| crystal | space group | system | functional | remark | result |
|---|---|---|---|---|---|
| one Ar atom on free-standing graphene with a ten-atom hole (two fused rings) whose 8 rim atoms each carry one H | - | - | rev-vdW-DF2 on r2SCAN+rVV10 geometries | r2SCAN+rVV10 missed its lab check on the few such cases measured | adsorption energy E_ads in the physisorbed state (negative when bound) -0.104 eV |
| B20 RhSi | P213 | - | RPBE | not checked against measurements | spin-summed Fermi surface area 4.22 Å⁻²; Fermi velocity averaged over the Fermi surface 3.02 ×10⁵ m/s; Fermi-level DOS per atom 0.148 states/(eV atom) |
| α-cristobalite SiO2(101) with 4.9 single silanols per nm² | - | Hf atom (in C4H13HfN2O; bonded to 2 N and O, and to 2 O of the surface) of the adsorbed product of the step O-Hf(C5H5)(NMe2)2* + H2O → O-Hf(NMe2)2(OH)* + CpH (earlier: HfCp(NMe2)3 binds at O-H and loses NMe2 as HNMe2), coverage 0.61 per nm² | r2SCAN ΔSCF on r2SCAN+rVV10 geometries | not checked against measurements; the product may have lower forms; less sure for a transition metal in a compound | Hf 4f7/2 core-level shift relative to Hf bonded to 3 N and 5 C in gas-phase HfCp(NMe2)3 1.38 eV; initial-state part of the Hf 4f7/2 shift (relative to Hf bonded to 3 N and 5 C in gaseous HfCp(NMe2)3) 1.51 eV; final-state (screening) part of the Hf 4f7/2 shift (relative to Hf bonded to 3 N and 5 C in gaseous HfCp(NMe2)3) -0.13 eV |
| InAl7N8 | Cm | interstitial H, an ordered alloy, in the growth that favours it most, with chemical potentials relative to the elements of -0.71 eV for H | r2SCAN with HSE06 band edges | a lower state may be missing; not checked against measurements | ΔEf(q = +1) with the Fermi energy at the VBM -0.92 eV; ΔEf(q = -1) with the Fermi energy at the VBM 5.50 eV; energy of defect formation with the Fermi level at the gap centre 1.35 eV |
| amorphous Si3N4 with 4.3 NH2 and 4.3 NH per 100 Å² of surface | - | reaction [C5H7O2]* + Mo(C6H6)2 → [C5H7O2]Mo(C6H6)* + C6H6 at a full inhibitor layer of acetylacetone (enol) (bound by Hacac + NH2* → C5H7O2* + NH3; 3.4 per nm²), less one molecule per cell,, A = 1.16 nm² per cell | rev-vdW-DF2//r2SCAN+rVV10 | not checked against measurements; a structure isn't fully relaxed; from a constrained structure, not a true saddle; its edge-sharing tetrahedra may be unusually reactive; one patch of a glass that a learned potential made; the slab has a lower form | ETS − E(separated reactants) 0.64 eV |
| amorphous InGaZnO4 (cooled at 3 K/ps) | - | Ga atom (bonded to 4 O at 1.82 to 1.86 Å), defect-free, quenched sample 4 | LAK on r2SCAN geometries | such values missed their lab check; a learned potential made the glass; the sign means little, as η is near 1 | ⁷¹Ga QCC (C_Q) -14.5 MHz |
| 2×1-reconstructed clean Ge(001) | - | reaction GeH4(g) → GeH3* + H* (dissociative adsorption; GeH3 goes to the P atom and H to the Ge atom) at the two atoms of one dimer (bare Ge and bare P), A = 2.56 nm² per surface cell | RPBE//r2SCAN+rVV10 | r2SCAN+rVV10 missed its lab check on barriers | activation barrier relative to the adsorbed state 0.58 eV; saddle-point energy relative to the separated reactants 0.59 eV; ΔE‡_rev 1.36 eV |
| gaseous ZrF3⁻ | - | singlet, anion of: zirconium trifluoride | ωB97X-D3(BJ) | - | center-to-ligand Zr-F separation 1.951 Å; F-Zr-F bond angle 120 ° |
| 4H-silicon carbide | P6_3mc, No. 186 | Si vacancy defect, 4H polytype, charge -3, spin 1/2, on the quasi-cubic site of Si, about Cs symmetry, nucleus: C with 4 Si at 1.88 to 1.91 Å, 2.91 Å from the atom with the most spin, mean of 2 alike | PBEsol on HSE06 geometries | a mean over unlike nuclei or directions | A_iso(¹³C) 12.3 MHz; ¹³C anisotropic hyperfine parameter b (A∥ = a + 2b) 4.45 MHz; net unpaired spin inside the atomic Voronoi polyhedron 0.040 electrons |
| Σ5 (210) symmetric tilt grain boundary about the [001] axis in L12 Al3Sc, with Al substituting for Sc | - | solute coverage of 0.89 nm⁻² | r2SCAN + Landauer transport | this method missed its lab check on pure metals' clean boundaries; may not be converged | impurity-induced excess boundary resistance (resistance × area) 0.16 fΩ m²; area-specific resistance 1.70 fΩ m²; average reflection probability R 49.5 %; Landauer conductance per unit area 0.2910 ×10¹⁵ S/m² |
| InP (indium(III) phosphide) | F-43m, No. 216 | decohesion at a (110) layer of interstitial hydrogen atoms, 8.11 H per nm² or 2 per primitive cell of the plane, neutral cell, cut between atomic planes 2.09 Å apart, with In and P outermost on both sides, with H in the crystal before cleaving | r²SCAN | the guests' form in the crystal is probably only metastable | Bader charge on H (lower of 2 distinct values) -0.05 e; H QTAIM charge (higher of 2 unique values) -0.04 e; minimum H-H distance 0.745 Å; expansion perpendicular to the sheet 0.14 Å |
| the Mo adatom on bcc Mo(110) | - | ideal cut | RPBE + transition-state theory with r2SCAN vibrations | the same calculation in r2SCAN missed its lab check | lg D_defect (D in cm²/s, 300 °C, along [001]) -7.8; log10 of the surface mass-transport diffusivity δD (cm³/s) at 100 °C along [001] -31.8; log10 of the surface mass-transport diffusivity δD (cm³/s) at 300 °C along [001] -24.2; log10 of the surface mass-transport diffusivity δD (cm³/s) at 400 °C along [001] -22.1 |
| SnCa2Ge2 | P4/mbm, No. 127 | r²SCAN geometry | r2SCAN+SOC + Boltzmann transport with a constant mean free path | not checked against measurements | transverse orbital magnetoresistance ratio averaged over three axes for field times mean free path of 100 T nm 2.9 %; transverse orbital magnetoresistance ratio averaged over three axes for field times mean free path of 1000 T nm 56 %; ordinary (orbital) longitudinal magnetoresistance averaged over three axes at a field–mean-free-path product of 100 T nm 0.61 %; ordinary (orbital) longitudinal magnetoresistance averaged over three axes at a field–mean-free-path product of 1000 T nm 11 % |
| silyl-transfer reaction PtCl2(CO)2 + SiH4 → Pt(SiH3)Cl(CO)2 + HCl in the gas phase | - | - | transition-state theory with Eckart tunneling on CCSD(T)//ωB97X-D3(BJ) | not checked against measurements; its basis overbinds saddles with such heavy atoms, so the barrier is probably too low | log₁₀[k∞(100 °C)/(cm³ molec⁻¹ s⁻¹)] -28.4; log₁₀[k∞(200 °C)/(cm³ molec⁻¹ s⁻¹)] -25.1; log₁₀[k∞(300 °C)/(cm³ molec⁻¹ s⁻¹)] -23.0; log₁₀[k∞(400 °C)/(cm³ molec⁻¹ s⁻¹)] -21.4 |
| pyrrole adsorbed on fluorinated α-Al2O3(0001), with 15.3 bridging F per nm² | - | adsorbed without dissociation, 0.73/nm² | r2SCAN+rVV10 | not checked against measurements | adsorption energy, negative when adsorption is favourable -0.35 eV |
| a-HfO2 with a surface OH coverage of 6.7 per nm² | - | reaction HfCp(OMe)3 → Hf(C5H5)(OMe)2* + OMe* (HfCp(OMe)3 = (cyclopentadienyl)trimethoxohafnium), A = 1.19 nm² per cell | ωB97M-V//r2SCAN+rVV10 | r2SCAN+rVV10 missed its lab check on barriers; a lower path may exist; one patch of a glass that a learned potential made | activation energy from the adsorbed state 1.37 eV; ETS − E(separated reactants) -1.65 eV |
| 4H-SiC with SiO2 films on its polar faces | - | O atom (bonded to 2 Si at 1.58 to 1.75 Å with an angle of 155°; 2.3 Å from the defect's centre; 1.6 Å into the amorphous SiO2 from the interface at the C face (000-1) of 4H-SiC) at interstitial H (charge -1; 1.7 Å into the amorphous SiO2 from the interface at the C face (000-1) of 4H-SiC) in a stack | r2SCAN ΔSCF on HSE06 geometries | atoms' shifts narrowly missed their lab check; one small model of the interface; atoms move off their sites | EB − ⟨EB⟩ for O 1s (average taken inside the amorphous SiO2 without the defect) -2.17 eV |
| Ru(Me-amd)(CO) adsorbed on Ru(0001) precovered with 9.8 O per nm² | - | 1.02 nm² cell, Me-amd: N,N'-dimethylacetamidinate | rev-vdW-DF2 | - | shortest bond from adsorbate Ru to surface Ru 2.69 Å; Ru–N bond distance in the adsorbate 2.05 Å; longest carbon-nitrogen bond length in the adsorbate 1.45 Å; longest ruthenium-carbon bond length in the adsorbate 2.49 Å; C–C bond length in the adsorbate 1.49 Å; C–O bond distance in the adsorbate 1.16 Å |
| oxidation of the Al–Sb bond in the AlSb cluster model Al(OH)2(H2O)-SbH2 by H2O2 in aqueous solution | - | with 3 extra water molecules treated explicitly, 1 mol L⁻¹ etchant, oxidation via a multistep mechanism | PBE0-D3(BJ)/SMD//B3LYP-D4 | this method missed its lab check; the metal has fewer neighbors than in many solids, so may react far more easily than its film; the metal may hold too few waters; ωB97M-V's barriers on metals are below measured ones | ΔG‡(25 °C, largest rise from reactants or any earlier minimum) 46.2 kJ mol⁻¹; log10 of the per-bond transition state theory rate in s⁻¹ at 25 °C in 1 M etchant 4.7 |
| bixbyite indium(III) oxide | - | Re replacing In, charge-state-specific ground-state geometry | DD-r2SCAN | not checked against measurements | trace of the relaxation volume tensor for q = +3, EF at the VBM 1.3 Å3; V_rel (q = +3, EF = CBM) 18.4 Å3 |
| free-standing (011) slab of nonpolar orthorhombic (Pbcn) ZrO2 with 8 cation layers | - | indexed with a = 5.0 Å, b = 5.6 Å, c = 5.2 Å, no adsorbates | LDA on r2SCAN+rVV10 geometries | not checked against measurements; the Pbcn crystal isn't quite a minimum; the film left that phase as it relaxed, and what it became depends on the search | slab energy in excess of the bulk crystal divided by the total area of both surfaces 1.502 J m-2; relative energy with the bulk monoclinic (P21/c) phase set to zero 648.5 meV per cation; abs. face-to-face vacuum-level offset 0.01 eV |
| NiAl(110) (clean surface) | - | Cl atom (in Cl3MoO; bonded to Mo, and to Al of the surface; Cl-Mo 2.52 Å, Cl-surface Al 2.44 Å) of reacted MoOCl4 (split into Cl3MoO (on Al and Ni) and Cl (on Al and Ni)), adsorption density 1.08 nm⁻² | r2SCAN ΔSCF on r2SCAN+rVV10 geometries | not checked against measurements; other products may be lower | Cl 2p3/2 binding energy shift relative to Cl bonded to Mo in gas-phase MoOCl4 (work function of the adsorbate-free surface added) -2.42 eV; initial-state component of the Cl 2p3/2 binding energy shift with respect to Cl bound to Mo in gaseous MoOCl4, vacuum-referenced by adding the adsorbate-free surface's work function -0.38 eV; final-state effect on the Cl 2p3/2 core-electron binding energy shift from Cl bonded to Mo in gaseous MoOCl4, with energy scales aligned by adding the adsorbate-free surface's work function -2.04 eV |
| amorphous Ga2O3 | - | O atom (bonded to 3 Ga; 3.91 Å from the defect) at interstitial H (charge +1; as a hydroxyl; nearest metals Ga at 2.4 Å, Ga at 2.5 Å, Ga at 2.6 Å, Ga at 2.7 Å and Ga at 3.2 Å) | HSE06 on r2SCAN geometries | such values missed their lab check; a learned potential made the glass | ¹⁷O QCC (C_Q) 5.13 MHz |
| interstitial H in non-crystalline In-Ga oxide of metal ratio In:Ga = 1:2 | - | 32 sites able to capture electrons sampled, EF − E_CBM = 0 | r²SCAN | a learned potential made the glass | fraction of sites with stable charge state +1 100 % |
| a-In–Ga–Zn–O with cation ratio In:Ga:Zn = 5:1:6 | - | In atom (neighbours O at 2.05, 2.05 and 2.14 Å; nearest metal Zn at 3.34 Å; 1.96 Å from the defect) with the most spin in its sphere at an O vacancy holding one H (charge 0; as H on metal; the missing O was bonded to 2 In and 2 Zn; nearest metals In at 2.0 Å, Zn at 2.0 Å, In at 2.2 Å, Zn at 2.7 Å and Ga at 3.6 Å) | LAK on r2SCAN geometries | a learned potential made the glass; this form is never the stable one in HSE06 | l = 0 component of the spin population in the atom's PAW augmentation sphere 0.159 electrons; α minus β p-electron population in the atom's PAW sphere 0.122 electrons; local d spin magnetization in the PAW sphere -0.009 electrons |
| diamond cubic silicon | - | Ga–Sn defect pair (Ga_Si–Sn_Si), charge 0, spin 1/2, about C3v symmetry, nucleus: Si with 3 Si at 2.34 to 2.35 Å and 1 Sn at 2.53 Å, 2.53 Å from the atom with the most spin, mean of 3 alike | HSE | probably depends on the cell's size; the isotropic part lacks core polarization | smallest-magnitude principal value of the ²⁹Si hyperfine tensor -4.59 MHz; intermediate-magnitude principal value of the ²⁹Si hyperfine tensor 5.89 MHz; ²⁹Si principal hyperfine coupling constant of largest magnitude 6.94 MHz |
| H-terminated Ge(001)-(2×1) except at the reaction site | - | reaction Ge2H6(g) → GeH3* + GeH3* (dissociative adsorption; GeH3 goes to the Ge atom and GeH3 to the Si atom) at the two atoms of one dimer (bare Ge and bare Si), A = 2.56 nm² per surface cell | r2SCAN+rVV10 | not checked against measurements | adsorption energy prior to reaction, negative for binding -0.61 eV; energy of the product at the best site found, relative to the separated reactants -2.35 eV |
| Ge-doped GaAs (F-43m, 6.9×10²⁰ cm⁻³, 3.12% of As sites substituted) | - | periodic dopants in charge state q = 0, undoped lattice parameters from r2SCAN, w/o SOC | HSE06 on r2SCAN geometries | this method missed its lab check | upward shift of the absorption onset energy 0.358 eV; hole conductivity effective mass 0.396 m₀; unscreened plasma frequency 1.55 eV |
| CH3C(C)CH2 adsorbed on the Si-terminated TaSi2(10-12) surface | - | - | r2SCAN+rVV10//rev-vdW-DF2 | the same calculation in rev-vdW-DF2 missed its lab check; the surface itself rearranges | formation energy w.r.t. CH4(g) + H2(g) 3.40 eV |
| (001)-oriented o-HfO2 (Pca2_1) between two shorted SrVO3(001) electrodes terminated by VO2 planes | - | 8 cation planes thick, cubic perovskite SrVO3 strained to fit the film, abrupt single-domain model, polarization counted from cubic fluorite, planes counted from the interface that the polarization points away from | r2SCAN+rVV10 | not checked against measurements; the electrode is strained by up to 7.2%; an electrode reconstructed | electronic density of states D(EF) in cation layer 1 0.043 per eV per cation; electronic density of states D(EF) in cation layer 2 0.0018 per eV per cation; electronic density of states D(EF) in cation layer 3 0.00016 per eV per cation; electronic density of states D(EF) in cation layer 4 1.4e-05 per eV per cation; electronic density of states D(EF) in cation layer 5 3.2e-05 per eV per cation; electronic density of states D(EF) in cation layer 6 0.00036 per eV per cation |
| Pt2Si (diplatinum silicide) | I4/mmm, No. 139 | Si self-interstitial | r²SCAN | - | defect relaxation volume (216-site supercell) 12.7 Å3; shortest defect–Pt distance 2.49 Å; QTAIM charge of the Si defect atom 1.45 e |
| Ti segregated to the coincidence interface between Mo(001) and TiN(001) | - | energetically preferred site, 0.79 nm² of interface per solute atom, 8:9 surface cells matched at 45°, mismatch strain of -0.7% and -0.7% taken up by TiN | r²SCAN | an idealized interface, with no sites tried inside the TiN | d_min(Ti-N) at the Ti solute 2.30 Å; d_min(Ti-Mo) at the Ti solute 2.82 Å; distance from the Ti solute to the nearest Ti atom 3.15 Å; Bader charge of solute Ti 1.31 e; Hirshfeld magnetic moment on the Ti solute atom 0.00 Bohr magnetons; titanium solute atomic volume from Voronoi analysis 18.0 Å3 |